Computed values

| crystal | symmetry | method | remark | magnetic moment per atom [μB per atom] |
|---|---|---|---|---|
| orthorhombic zinc beryllium oxide (ZnBe2O3) | Cmc21 | r2SCAN meta-GGA | - | 0.00 |
| orthorhombic Al2Si34C35O | Pmm2 | r2SCAN meta-GGA | - | 0.00 |
| orthorhombic KGd(CO3)2 | Pmc21 | r2SCAN meta-GGA | the magnetic order is undecided | 0.70 |
| tetragonal Na2PtCuAl4Ge2 | P4mm | r2SCAN meta-GGA | - | 0.00 |
| CaY2Co2Si3O12 | I41/acd | r2SCANh | - | 0.00 |
| Cu4O3(O2) | P-4m2 | DFT (PBEsol) | - | 0.00 |
| orthorhombic RbNbTeO6 | Ima2 | r2SCAN meta-GGA | - | 0.00 |
| tetragonal magnesium gallium tin nitride (MgGa2SnN4) | I-42m | HSE06 hybrid DFT | - | 0.00 |